DFT results

r2SCAN ΔSCF on r2SCAN+rVV10 geometries predicts that a surface Cu atom (bonded to 9 Cu, and to Ge of the adsorbate; level with the adsorbate-free surface's top heavy atom) beside intact adsorbed Ge(OMe)4 on clean Cu(111) surface (surface coverage 1.14 nm⁻²) (remark: its lab check passed, but had no case like this; at best metastable, as a reacted form is lower) has a Cu 2p3/2 core-level binding energy relative to EF (calibrated against one experimental peak) of 932.90 eV, a Cu 2p3/2 CLS relative to the substrate component of 0.10 eV, an initial-state component of the Cu 2p3/2 binding energy shift with respect to the substrate line of 0.18 eV and a final-state (screening) contribution to the Cu 2p3/2 binding energy shift from the substrate line of -0.08 eV.
r²SCAN predicts that an O atom (bonded to 2 In and 1 Ga; 3.53 Å from the defect) at an O vacancy (charge +2; the missing O was bonded to 1 In and 2 Ga; nearest metals Ga at 2.4 Å, In at 2.5 Å, Ga at 2.5 Å, In at 3.1 Å and Ga at 3.6 Å) in amorphous In-Ga oxide (In:Ga = 1:2) (remark: such values missed their lab check; a learned potential made the glass; includes a lasting rearrangement of the glass) has a ¹⁷O QCC (C_Q) of 5.40 MHz and a quadrupolar asymmetry of 0.36.
RPBE gives diffusion of the substitutional Nb–Ni-vacancy pair along the Σ3 (112)[1-10] STGB of CsCl-type NiAl (remark: not checked against measurements; a path might leave an antisite behind; may depend on the cell's width; a lower path may exist) a barrier height for diffusive migration along [1-10] of 2.43 eV, an excess migration barrier over bulk for the easiest direction of 0.07 eV and a migration barrier in the easiest direction minus the bulk's, plus the segregation energy of -0.68 eV.
PBEsol (partly with r2SCAN force constants) + T-matrix predicts that boron on the beryllium site (BBe) in wurtzite beryllium monoxide (q = -1, B displaced from the lattice site after relaxation) (remark: not checked against measurements; the defect's scattering is probably a little low; a charged defect's resonance can depend on the cell's size) has a lowest frequency of resonant phonon scattering, identified from phase shifts, sharp or broad of 5.4 THz.
r2SCAN+rVV10 predicts that a C atom (bonded to H, 2 C and Co; C-C 1.42 to 1.43 Å, C-Co 2.09 Å; one of 5 alike) of intact adsorbed CoCp2 on clean Ru(0001) surface (surface coverage 0.99 nm⁻²) (remark: may be in another magnetic state) has a bond distance R(C–H) of 1.08 angstrom and a height above the topmost non-hydrogen atom of the adsorbate-free surface of 5.7 angstrom.
GGA-PBEsol gives diffusion of the N vacancy along the Σ7 (321)[-111] symmetric tilt grain boundary in rock-salt TiN (remark: not checked against measurements) a barrier height for diffusive migration along [-111] of 2.66 eV, a barrier height for diffusive migration along [1-45] of 2.66 eV, an excess migration barrier over bulk for the easiest direction of -1.06 eV and a migration barrier in the easiest direction minus the bulk's, plus the segregation energy of -1.51 eV.
HSE06 on r2SCAN geometries predicts that a Ga atom (bonded to 4 O; 3.61 Å from the defect) at an O vacancy (charge +2; the missing O was bonded to 4 Ga; nearest metals Ga at 2.0 Å, Ga at 2.1 Å, Ga at 2.3 Å, Ga at 2.4 Å and Ga at 3.6 Å) in amorphous Ga-Zn mixed oxide with a molar Ga-to-Zn ratio of 5:1 (remark: such values missed their lab check; a learned potential made the glass; the sign means little, as η is near 1) has a gallium-71 quadrupolar coupling C_Q of -19.6 MHz.
r2SCAN+rVV10 gives the reaction Si-H* + Sb(OEt)3 → Si-Sb(OEt)2* + EtOH (ligand exchange on a hydrogen-ended surface) on Si(100)-(2×1), with one H on each dimer atom (1.18 nm² cell) (remark: not checked against measurements; includes a rearrangement after desorption) a desorption energy E_des (gaseous product) of -0.42 eV.